A substitutional tellurium impurity at the oxygen site in α-quartz SiO2 (M_tot = 1 μ_B at q = +3, M_tot = 2 μ_B at q = +2) was studied in DD-r2SCAN (remark: it has rearranged away from the named sites; an unsure charge correction), where its (3+/2+) CTL above the VBM equals 1.98 eV and its (3+/2+) CTL below the CBM equals 8.60 eV.

Within LAK on r2SCAN geometries, a Ga atom (bonded to 5 O; to 6 O without the defect; 2.25 Å from the defect) at an O vacancy holding one H (charge +1; as H on metal; the missing O was bonded to 2 In, 1 Ga and 1 Zn; nearest metals In at 2.0 Å, Zn at 2.1 Å, Ga at 2.2 Å, In at 2.8 Å and Zn at 3.2 Å) in amorphous InGaZnO4 (remark: such values missed their lab check; a learned potential made the glass) is found to have a ⁷¹Ga quadrupole coupling C_Q (eQV_zz/h) of 19.6 MHz.

Te-doped monoclinic Hf0.5Zr0.5O2 (P21/c) with 6.25% of cation sites substituted (stress-free, Hf15Zr15Te2O64 SQS supercell, one configuration) was studied in DFT-r2SCAN (remark: not checked against measurements), where its minimum pseudocubic lattice parameter equals 5.157 Å, its second-longest pseudocubic lattice parameter equals 5.205 Å and its longest edge of the pseudocubic cell equals 5.347 Å.

A substitutional lithium impurity at the aluminum site in α-Al2O3 in R-3c (BTE-RTA, T = 300 K, q = -2, n_def = 1e20 cm⁻³, carrier-phonon scattering not included) was studied in PBEsol (partly with r2SCAN force constants) + T-matrix and Boltzmann transport (remark: the same calculation in r2SCAN missed its lab check on dopants that give free carriers; the defect's scattering is probably a little low), where its frequency at which the cumulative κ_L reaches 50% of its total equals 4.4 THz and its phonon mean free path (MFP) at which cumulative κ reaches 50% of the total equals 57 nm.

The reaction O-H* + MoF6 → O-MoF5* + HF (with that O pulled off the surface) on amorphous HfO2 with 6.7 OH/nm² (surface cell area 1.19 nm², p = 10 Pa) was studied in transition-state theory on r2SCAN+rVV10 (remark: this method missed its lab check on sticking probabilities; a higher saddle may lie on the way; a lower path may exist; includes a rearrangement of the surface; one patch of a glass that a learned potential made; other bonds change too; with estimated vibrations), where its Arrhenius E_a of the reaction from the adsorbed state at 250 °C equals 0.98 eV, its log₁₀ of the Arrhenius prefactor for the surface reaction starting from the adsorbed state, in s⁻¹, at 250 °C equals 12.3 and its decadic logarithm of the rate coefficient in s⁻¹ for reaction out of the adsorbed state at 250 °C equals 2.9.

Within HSE06 on r2SCAN geometries, an O atom (bonded to 3 Ga at 1.84 to 1.93 Å) in amorphous Ga-Zn oxide (Ga:Zn = 2:1) (defect-free, quenched sample 2) (remark: such values missed their lab check; a learned potential made the glass) is found to have an electric quadrupole coupling constant C_Q of the O-17 nucleus of 5.58 MHz.

Within r2SCAN on r2SCAN+rVV10 geometries, a surface In atom (bonded to 5 O; 1.7 Å below the surface's top heavy atom; one of 3 alike) of hydroxylated bixbyite In2O3(111), with 3.4 bridging OH per nm² is found to have an initial-state Bader charge of In (no core hole) of 1.87 e and an In Bader charge (core-hole state, incl. hole charge) of 2.28 e.

hafnium atom replacing sulfur in a free-standing 1T-HfS2 monolayer was studied in rev-vdW-DF2 (remark: such values missed their lab check), where its (0/-) CTL above the VBM equals 1.36 eV, its (0/-) CTL below the CBM equals -0.13 eV, its ε(0/-1) vs. vacuum equals -5.16 eV, its (-/2-) CTL above the VBM equals 1.77 eV, its (-/2-) CTL below the CBM equals -0.55 eV and its ε(-1/-2) vs. vacuum equals -4.75 eV.

Within r2SCAN+rVV10//rev-vdW-DF2, CH3CH2I* dissociation to CH2CH2I* + H* on CH3/Ru(0001) with 5.9 CH3 species/nm² (1.02 nm² surface supercell) (remark: the same calculation in rev-vdW-DF2 missed its lab check on clean surfaces' barriers; an adsorbed state may be short-lived; the saddle is mainly another motion than the bond's breaking; further bonds break past the saddle; the top lies below the separated reactants or products) is found to have a reverse activation energy relative to the separately adsorbed products of -0.09 eV.

the Si adatom on the Pd-terminated (10-11) surface of Fe2P-type Pd2Si (unreconstructed, termination with the lowest surface energy) was studied in RPBE + transition-state theory with r2SCAN vibrations (remark: the same calculation in r2SCAN missed its lab check on pure metals' adatoms; the vibrations may not be converged with the k-points; the crystal distorts easily, so it may depend on the cell; may be far off, as the crystal is nearly unstable; the path runs obliquely to this direction), where its log10 of the defect diffusion coefficient in cm²/s at 300 °C perpendicular to [010] equals -7.1, its common logarithm of the surface mass-transport product δD (cm³/s) across [010] in stoichiometric material at 100 °C equals -29.4, its common logarithm of the surface mass-transport product δD (cm³/s) across [010] in stoichiometric material at 300 °C equals -22.6 and its common logarithm of the surface mass-transport product δD (cm³/s) across [010] in stoichiometric material at 400 °C equals -20.7.

the loss of one H atom from adsorbed CH2C(O)CHC(C)O to the Mo(321) surface, leaving CH2C(O)CC(C)O* and H* was studied in r2SCAN+rVV10//rev-vdW-DF2 (remark: not checked against measurements), where its energy of reaction with all species adsorbed separately equals -0.11 eV.

the pre-reaction complex of the gas-phase protolysis ZrCl4 + N2H4 → Zr(NH2NH)Cl3 + HCl (total electron spin 0) was studied in r2SCAN-D4//ωB97X-D3(BJ) (remark: not checked against measurements), where its enthalpy at 298 K with respect to the infinitely separated reactants equals -105.2 kJ mol⁻¹.

Within transition-state theory on r2SCAN+rVV10, one CH4 molecule in hydrogenated a-Si containing 10 atomic percent hydrogen (represented by H12Si108) (bottleneck in one amorphous cell, ringed by 16 Si atoms, centred 1.46 Å from the closest atom of the unperturbed matrix, shortest contact d(H–H) = 1.82 Å) (remark: not checked against measurements; a learned potential made the glass; uncertain by an order of magnitude or more; a real film may be far more permeable) is found to have a log10 of that cell's dilute-gas permeability in mol/(m s Pa) at 25 °C of -53.6, a log10 of that cell's dilute-gas permeability in mol/(m s Pa) at 200 °C of -39.5 and a log10 of that cell's dilute-gas permeability in mol/(m s Pa) at 400 °C of -32.3.

Within HSE06 (relaxed in HSE06), N_O in amorphous In-Ga-Zn-O (In:Ga:Zn = 3:1:2) (host O site with Ga/Zn/In/In neighbours originally at 1.88/2.01/2.10/2.16 Å, E_F at CB minimum, w.r.t. ½N2 and ½O2) (remark: a learned potential made the glass; not checked against measurements, and a related check on crystals missed; one site in one model; may include the glass's own relaxation) is found to have an E^f (q = +1) of 4.46 eV, an E^f (q = 0) of 4.70 eV and an E^f (q = -1) of 3.55 eV.

the aqueous C6H5O3⁻ ion (singlet; ligand, in any protonation state: maltolate) was studied in B3LYP-D4/C-PCM with 12 explicit outer waters, where its average number of hydrogen bonds donated to outer-sphere water molecules equals 0.0 and its average hydrogen-bond number ⟨N_HB⟩ (donor: outer waters, acceptor: solute) equals 5.

the reaction SiH2Cl2* → SiHCl2* + H* on Si-terminated CoSi2(111) precovered with 5.4 SiCl per nm² (1.12 nm² surface supercell) was studied in r2SCAN+rVV10//rev-vdW-DF2 (remark: the same calculation in rev-vdW-DF2 missed its lab check on clean surfaces' barriers), where its E_TS − E_IS, with the adsorbed reactant as initial state equals 0.70 eV, its reverse activation energy relative to the separately adsorbed products equals 1.17 eV and its transition-state energy relative to the gas-phase reactant equals 0.19 eV.